Q: What does WC give for Ti$_2$SeO [P$\bar{6}$2m, #189] (remark: doubtful: it includes the strain energy of another functional's geometry)?
A: The ΔH$_{mix}$ relative to TiO (P$\bar{6}$m2) and TiSe (P$\bar{6}$m2) is 467.7 meV per atom.